Calculated properties

crystal & symmetry & case & theory & calculated band gap [eV] \\
\hline
Mo$_{2}$MgCaN$_{6}$ & P1 & (010) plane strained biaxially by +2% & vdW-DF & 0.40 \\
chalcopyrite CuBSe$_{2}$ & - & under 6 GPa pressure & hybrid DFT (HSE06) & 2.25 \\